Computed values

We ran r2SCAN+rVV10 on the reaction Hf(OtBu)4 → Hf(OtBu)3* + OtBu* (Hf(OtBu)4 = tetrakis(tert-butoxo)hafnium) on bare (0001) face of ruthenium (1.57 nm² cell) (remark: crowded by its periodic images; the saddle may be that of another motion) and found that its net Bader charge of the reacting Ru atom at the TS is 0.11 e, its net Bader charge of the reacting Hf atom at the TS is 2.37 e and its net Bader charge of the reacting O atom at the TS is -1.08 e.